{"formula": "chalcopyrite CuBSe2", "case": "Bi incorporated on the Se sublattice, 5% Bi substitution", "xc": "r2SCAN", "cell spin magnetic moment [μB]": 1, "max. atomic spin moment m_s [μB]": 0.126}
{"formula": "PtTe2", "sg": "P-3m1", "case": "Al substituting for Pt, 1 in 9", "xc": "r²SCAN-L", "D(E) averaged from about 0.4 eV below to about 0.4 eV above E_F [states/eV per atom]": 0.327}
{"formula": "MnCoPtGa", "sg": "F-43m", "case": "(110) surface, 6.3 Å film", "xc": "PBEsol", "WF [eV]": 4.79}
{"formula": "AISe", "sg": "R-3m", "case": "Au incorporated on the In sublattice, on 1 of 7 sublattice sites", "xc": "PBEsol", "D(E) averaged from about 0.4 eV below to about 0.4 eV above E_F [states/eV per atom]": 0.258}